At the r²SCAN level, an Y-for-Zr substitution neighboring a F-for-O substitution in ordered Hf0.5Zr0.5O2 (Pc, #7) (polar o-phase, (001) planes stacked Hf/Zr/Hf/Zr, q = 0, O site with 2 × d(Zr–O) of 2.04–2.16 Å and 1 × d(Hf–O) of 2.13 Å) (remark: such values missed their lab check) shows an initial-state O 1s ΔBE referenced to the defect-free host (1 atom, distance to defect center 3.0 Å, algebraic minimum over 2 nonequivalent sites at that distance) of 0.01 eV, an O 1s BE(defective) − BE(pristine), initial state only, single atom, higher-valued of 2 kinds of site at 3.0 Å from the defect centre of 0.07 eV, an initial-state O 1s ΔBE referenced to the defect-free host (1 atom, distance to defect center 3.3 Å, algebraic minimum over 2 nonequivalent sites at that distance) of -0.12 eV, an O 1s BE(defective) − BE(pristine), initial state only, single atom, higher-valued of 2 kinds of site at 3.3 Å from the defect centre of 0.05 eV, an initial-state O 1s BE shift vs. pristine bulk (one atom, 3.4 Å from defect center) of 0.02 eV and an initial-state O 1s BE shift vs. pristine bulk (one atom, 3.5 Å from defect center) of 0.05 eV.
At the HSE06-D3(BJ)//r2SCAN+rVV10 level, the etch step (*Si)2(*SiCl)Si• + Cl2(g) → (*Si)2(*SiCl)SiCl + Cl(g) (the dangling bond taking Cl from Cl2) on Cl-terminated Si(100)-(2×1) (one Cl per dimer atom) (cell area 1.18 nm²) (remark: this method missed its lab check on barriers; a higher saddle may lie on the way; a state is metallic, and so sensitive to the k-mesh; its electronic state is in doubt; semilocal DFT tends to lower or remove radicals' barriers; the by-product is still bonded) shows a backward barrier from the surface-bound products of 2.44 eV and a ΔE_overall (maximum of later-state minus earlier-state energy, incl. desorption) of 0.81 eV.
According to PBEsol, Ru at the coincidence interface of Mo(110) with Si-terminated 3C-SiC(111) (one solute atom per 0.84 nm², matched at 6:5 surface cells, rotated by 19.5°, SiC strained by 2.3% and 0.2%) (remark: the same calculation in r2SCAN missed its lab check; an idealized interface, with no sites tried inside the SiC) has a solute-induced change in the work of separation per solute atom in the Rice-Wang model, solute on the Mo side after fracture (negative = embrittling) of -0.16 eV.
At the binary-encounter-Bethe (BEB) theory on G0W0 levels//ωB97X-D3(BJ) level, gaseous SrF2 (name: strontium difluoride) (remark: not checked against measurements) shows a rate coefficient for ionization by electron impact (Maxwell–Boltzmann distribution, k_BT_e = 2 eV) of 1e-16 m³/s, a rate coefficient for ionization by electron impact (Maxwell–Boltzmann distribution, k_BT_e = 3 eV) of 1e-15 m³/s, a rate coefficient for ionization by electron impact (Maxwell–Boltzmann distribution, k_BT_e = 5 eV) of 7.3e-15 m³/s and a rate coefficient for ionization by electron impact (Maxwell–Boltzmann distribution, k_BT_e = 10 eV) of 3.9e-14 m³/s.
At the DD-PBE0 on HSE06 geometries level, Be on C's site next to N on C's site in C (Fd-3m) (charge 0, spin 1/2, about Cs symmetry, nucleus: C with 3 C at 1.49 to 1.51 Å and 1 Be at 1.77 Å, with the most spin) shows a ¹³C isotropic hyperfine parameter a_iso of 77.8 MHz, an anisotropic ¹³C HFC A_aniso (A∥ = A_iso + 2A_aniso) of 41.7 MHz and a Voronoi atomic spin population ρ of 0.339 electrons.
At the r²SCAN level, an O-site vacancy neighboring an Al-for-La substitution in A-La2O3 (charge +1, at a 6-fold site of O, C1 but nearly Cs symmetry, atom: the defect's Al, with 4 O as neighbours) shows an on-site IFC along the stiffest principal axis (rest of the lattice fixed) of 24.9 eV/Å², an on-site force constant along the intermediate principal axis (all other atoms fixed) of 24.7 eV/Å² and a self-force constant along the softest principal axis with the rest of the lattice frozen of 19.9 eV/Å².
At the r2SCAN-D4//ωB97X-D3(BJ) level, the product complex of the gas-phase ligand exchange Ta((CH3)3CN)(N(CH3)2)3 + SiH2I2 → Ta((CH3)3CN)(N(CH3)2)2I + SiH2IN(CH3)2 (singlet) (remark: not checked against measurements) shows an enthalpy relative to the separated reactants at 298 K of -136.2 kJ/mol.
According to DD-r2SCAN, a Br-for-O substitution in c-In2O3 (net spin moment: 0 μB for charge +3, 1 μB for charge +2) (remark: from an extrapolated curve; such barriers missed their lab check, and real ones can be far lower) has a classical barrier to electron trapping by the defect in charge state +3, from configuration-coordinate curves of 0.11 eV and an activation barrier for capture of an electron at charge +3, Marcus model of 0.08 eV.
According to TASK on r2SCAN geometries, heavily doped InGaZnO4 (R3m) in which 3.1×10²¹ germanium atoms per cm³ replace 25% of the zinc atoms (host crystal with unmixed Ga and Zn layers at its undoped r2SCAN lattice constants, regularly spaced neutral dopants on sites with mirror symmetry only, without spin-orbit effects) (remark: not checked against measurements; the host is distorted throughout the cell; the valence band edge is ill-defined) has a shift on doping of the fourth-lowest level into which the valence band edge splits of 1.178 eV and a spectral weight of the fourth-lowest level into which the valence band edge splits of 10 %.
At the r2SCAN+rVV10 on rev-vdW-DF2 geometries level, an ordered monolayer of the sulfonic acid C12H26O3S (R-SO3H → RSO3* + H*, R = dodecyl, H* on a surface anion) on clean (001) surface of monoclinic ZrO2 (remark: not checked against measurements; the surface may rebuild to a lower form; a small difference, which magnifies errors; at one density or more, includes a rearrangement of the surface) shows a reaction energy ΔE_r per molecule inserted into the monolayer (from 2.48 to 3.73 molecules/nm², negative if downhill) of -4.0 eV.
According to HSE06 on r2SCAN+rVV10 geometries, monolayer NbOBr2 (NbOI2 type) (biaxial strain ε = -1%, relaxation started from a polar configuration) (remark: not checked against measurements) has an in-plane dipole moment per unit area (2D polarization) of 81 pC/m and an effective charge per metal atom averaged over the polar displacement of 10.0 e.
At the RPBE//rev-vdW-DF2 level, adsorbed IrO(CH2CHCH2) on Ir(100) (remark: the same calculation in rev-vdW-DF2 missed its lab check) shows a formation energy w.r.t. Ir(s) + CH4(g) + H2O(g) + H2(g) of 3.89 eV.
At the r2SCAN with a full core hole level, an O atom (of a hydroxyl; neighbours Zn at 1.95 Å (which has 4 O), Zn at 2.00 Å (4 O); H at 0.983 Å; 0.98 Å from the defect) at interstitial H (charge +1; as a hydroxyl; nearest metals Zn at 2.4 Å, Zn at 2.6 Å, Zn at 3.1 Å, Ga at 3.1 Å and Zn at 3.1 Å) in amorphous Ga-Zn oxide (Ga:Zn = 1:5) (remark: such values missed their lab check; a learned potential made the glass) shows an O K-edge NEXAFS onset shift referenced to the same atom without the defect of 1.65 eV and a defect-induced shift of the same atom's O K-edge absorption centroid of 0.72 eV.
According to LAK ΔSCF on r2SCAN geometries, a W atom (bonded to 1 O at 2.24 Å and 10 W at 2.65 to 3.28 Å; bonded to the added W; in the electrode's outer plane) at W on Al's site (2.4 Å into the amorphous Al2O3 from the electrode's outer plane) in a stack of a-Al2O3 between two W(110) contacts (6.2 extra O/nm²) (remark: atoms' shifts narrowly missed their lab check; one small model of the interface; the stack has a lower, rebuilt form; includes a wider rearrangement of the stack) has a W 4f7/2 XPS peak position in binding energy (E_F = 0, calibrated to one measured peak) of 31.23 eV and a ΔE_B(W 4f) relative to the electrode-interior average without the defect of 0.03 eV.
According to harmonic transition-state theory on rev-vdW-DF2, the reaction RuCl2(CO)3* → RuCl(CO)3* + Cl* on Al-terminated RuAl(100) precovered with 13.0 H per nm² (1.07 nm² cell) (remark: this method missed its lab check on clean surfaces' barriers; the layer rearranges into a higher form than its reference, and a lower one may exist; any barrier to entering the layer is left out; may be too fast, as any rise to the separated fragments isn't counted) has a log10 of the reactive sticking probability at 300 °C, assuming no blocking by the layer of 0.0.
At the r2SCAN with a full core hole level, an O atom (neighbours Zn at 1.98 Å (which has 4 O), Zn at 2.00 Å (5 O), Zn at 2.08 Å (4 O), In at 2.18 Å (5 O); 2.71 Å from the defect) at an O vacancy (charge +2; the missing O was bonded to 2 In and 1 Zn; nearest metals Zn at 2.3 Å, In at 2.3 Å, In at 2.8 Å, In at 3.1 Å and In at 3.2 Å) in amorphous indium gallium zinc oxide with an atomic ratio of In:Ga:Zn = 2:1:3 (spectral broadening 1 eV, measured ZnO peak used as the energy calibration standard) (remark: not checked against measurements; a learned potential made the glass) shows a peak absorption cross section at the oxygen K edge (1st peak out of 3) of 0.98 Mb, a X-ray absorption cross-section σ at the 2nd of 3 O K-edge peaks of 0.64 Mb and a σ_abs at the 3rd of 3 O K-edge peaks of 0.47 Mb.
According to ωB97M-V/SMD//B3LYP-D4, hydrolytic cleavage of the silicon–oxygen bond of the SiO2 model compound Si(OH)2F-OSi(OH)3 by H3O⁺ in aqueous acid (6 additional explicit water molecules, 1 M etchant, associative mechanism) (remark: this method missed its lab check; probably too high, as the hydronium must stay beside the bond) has an electronic energy of the reactant complex relative to the isolated reactants of -72.2 kJ/mol, an electronic energy change from the isolated reactants to the first TS (silicon–oxygen bond formation and hydrogen transfer) of -25.7 kJ/mol, a first-intermediate (adduct) electronic energy relative to the free reactants of -42.5 kJ/mol, a TS2 electronic energy (H transfer, vs. free reactants) of -25.9 kJ/mol, an electronic energy ΔE of intermediate 2 (adduct) referenced to the free reactants of -34.0 kJ/mol and an electronic energy of TS3 (Si-O bond cleavage) relative to the separated reactants of -25.1 kJ/mol.
According to LAK on r2SCAN geometries, an O atom (bonded to 3 Ga at 1.83 to 1.90 Å) in amorphous gallium-zinc oxide (1:1 Ga:Zn) (quenched sample no. 6, free of defects) (remark: such values missed their lab check; a learned potential made the glass) has a ¹⁷O quadrupole coupling constant (C_Q) of 5.24 MHz.
At the ωB97M-V//r2SCAN+rVV10 level, the reaction O-SiH2Me* + O3 → O-SiH2(OOOMe)* (oxidant's insertion; following O-H* + SiH3Me → O-SiH2Me* + H2; the grafted Si is bonded to one O of the surface) on hydroxylated (101) surface of α-cristobalite SiO2, 4.9 OH nm⁻², all single silanols (1.63 nm² supercell) (remark: not checked against measurements; a lower path may exist; one determinant describes ozone poorly) shows a forward reaction barrier from the adsorbed state of 1.25 eV, a relative energy of the transition state (zero = separated reactants) of 0.96 eV, an activation energy for the back reaction of 4.23 eV and an overall kinetic barrier (largest cumulative energy climb between any state and a later one) of 1.25 eV.
At the r2SCAN on HSE06 geometries level, interstitial Cu neighboring a La-for-Al substitution in alpha-Al2O3 (charge +3, spin 1, about C1 symmetry, nucleus: La with 9 O at 2.12 to 2.89 Å, part of the defect, 4.09 Å from the atom with the most spin) (remark: hardly checked against measurements for such a metal; the isotropic part lacks core polarization) shows an isotropic hyperfine constant a_iso of ¹³⁹La of 7.24 MHz and a b(¹³⁹La) (A∥ = a_iso + 2b) of 4.17 MHz.
According to rev-vdW-DF2, the transition state for N diffusion into the Si-terminated tetragonal WSi2(112) surface (9.7 N/nm² (8/cell), weakest-bound adatom, surface ↔ subsurface (≤ 2.15 Å deep), most stable site of each, rest on the surface) (remark: the layer reconstructs the surface, and other reconstructions may be lower; the highest saddle may be that of a move along the surface) has a perpendicular height of nitrogen measured from the outermost atoms of the clean surface of -0.30 Å, a r(N–nearest Si) of 1.74 Å, a minimum separation between this N and the remaining N adatoms of 2.75 Å and an AIM atomic charge q_N of -1.65 e.
At the r²SCAN level, a free-standing 3.04 nm thick (111) film of ZrN (Fm-3m) (23 atomic layers, both faces Zr-terminated, 300 K, current along [1-21]) (remark: not checked against measurements; magnetic here, unlike the bulk, perhaps spuriously; functionals differ widely on its moments) shows a width-normalised ballistic conductance for a chemical potential shift of -0.2 eV of 20.0 G₀/nm, a width-normalised ballistic conductance for a chemical potential shift of -0.1 eV of 21.9 G₀/nm, a width-normalised ballistic conductance for a chemical potential shift of +0.1 eV of 24.0 G₀/nm and a width-normalised ballistic conductance for a chemical potential shift of +0.2 eV of 25.7 G₀/nm.
At the rev-vdW-DF2 level, isolated N adatom on an unsupported WSi2N4 monolayer (remark: such values missed their lab check) shows a (0/+) defect level above the top of the valence band of -0.58 eV, a (0/+) defect level below the bottom of the conduction band of 2.66 eV, an ε(+1/0) − E_vac of -5.93 eV, a (-/0) defect level above the top of the valence band of 0.78 eV, a (-/0) defect level below the bottom of the conduction band of 1.29 eV and an ε(0/-1) − E_vac of -4.56 eV.
According to RPBE on rescaled PBEsol geometries, adsorbed atomic C on the (110) surface of NiAl (Pm-3m) (unreconstructed, with the step along [1-11], on the vicinal (5 4 -1) surface with terraces 10.5 Å wide, one C per 9.9 Å of step, with C at the step, bonded to 1 Ni of the step's foot, 1 Ni of the terrace, 1 Al of the terrace and 1 Al of the step's foot) (remark: not checked against measurements) has a relative energy ΔE with respect to the most favorable terrace site of 0.25 eV.
According to CCSD(T) with measured sublimation enthalpies and rev-vdW-DF2's formation energy of the solid, the reaction 7 AlH3(N(CH3)3)(g) + 3 [CuCl]3(g) → Cu9Al4(s) + 3 AlCl3(g) + 7 N(CH3)3(g) + 21/2 H2(g) has an enthalpy of reaction at 298 K of -10.44 eV.
According to optB88-vdW//rev-vdW-DF2, the reaction cyclo[C(CH3)(SiI2)CHCHCHCH]* → cyclo[C(CH3)(SiI)CHCHCHCH]* + I* on Si-terminated HfSi(210) (axes b < c < a) (remark: not checked against measurements) has a reaction energy with each species adsorbed separately of -0.31 eV.
At the RPBE on rescaled r2SCAN geometries level, the Ta-H pair (Ta on Mo's site and interstitial H) in Mo (Im-3m) (108-site supercell, 2.85 Å apart, sharing 2 host neighbours, H beside 4 Mo) (remark: not checked against measurements) shows an E_b (positive if bound) of 0.044 eV.
According to PBEsol ΔSCF on r2SCAN+rVV10 geometries, a W atom (in F5W; bonded to 5 F, and to 2 Ge of the surface) of reacted WF6 (split into F5W (on Ge and Si) and F (on Si)) on adsorbate-free (100) surface of Si0.5Ge0.5 with p(2×2)-ordered tilted dimers (adsorbed at an areal density of 0.82/nm²) (remark: not checked against measurements; one random arrangement of the alloy; other products may be lower; less sure, as electrons probably drifted into a level that the hole pulls down; less sure for a transition metal in a compound) has an E_B(W 4f7/2) − E_B(W 4f7/2 of W bonded to 6 F in gas-phase WF6) of -5.89 eV.
At the r2SCAN+rVV10 level, a shorted capacitor of tetragonal (P4mm) PbZr0.5Ti0.5O3 (001) between Cr(001) electrodes (17 cation planes thick, ending in (Zr,Ti)O2, ordered alloy, bcc Cr strained to fit the film, abrupt single-domain model, at the interface that the polarization points toward) (remark: not checked against measurements) shows an interface distance d from the film's terminal cations to the electrode's first atomic layer of 1.78 Å, a rumpling of the electrode's first atomic plane of 0.00 Å, an electrode Bader charge (half nearest the interface) of 1.35 e/nm², a ⟨q_Bader⟩ of the film's outermost O atoms of -1.30 e and a Δz_max of the film's O beyond its outermost cations of -0.22 Å.
At the r2SCAN + T-matrix and Boltzmann transport level, a C-for-N substitution in β-Si3N4 (Wyckoff 2c N site on the 3-fold axis, charge state +1, off-centre C, phonon–carrier scattering neglected, n_d = 1×10²⁰ cm⁻³, orientation-averaged) (remark: this method missed its lab check on dopants that give free carriers; the defect's scattering is probably a little low; this method makes the pure crystal's conductivity far too high) shows a κ_L (300 K, boundary MFP 20 nm) of 20.2 W/mK, a κ_L (300 K, boundary MFP 100 nm) of 45.5 W/mK and a κ_L (300 K, boundary MFP 1000 nm) of 92.6 W/mK.
At the PBE0-D3(BJ)//ωB97X-D3(BJ) level, Sb(N(CH3)2)3 + N2H4 → Sb(N(CH3)2)2(NH2NH) + HN(CH3)2 (gas phase) (remark: the same calculation in ωB97M-V missed its lab check on activation energies; part of the path wasn't followed, so the barrier may be higher) shows an enthalpy of activation at 298 K (singlet pathway, from separated reactants) of 51.0 kJ/mol.
According to RPBE + harmonic transition-state theory on rescaled rev-vdW-DF2 geometries and vibrations, near-surface diffusion of P deeper into Al/Sc-terminated Al3Sc(111) (θ_P = 1.1 atoms/nm², lowest surface minimum → lowest subsurface minimum ≤ 2.15 Å deep) (remark: not checked against measurements; the saddle leads to a state with a displaced host atom) has a decimal logarithm of the rate constant k in reciprocal seconds at 200 °C of -5.5, a decimal logarithm of the rate constant k in reciprocal seconds at 300 °C of -2.4 and a decimal logarithm of the rate constant k in reciprocal seconds at 400 °C of -0.1.